Computed values

Crystal & Theory & Lattice constant a [Å] & expt. \\
\hline
Ga5Dy3O12 garnet & revPBE & 12.495 & a = 12.32 Å (garnet) \\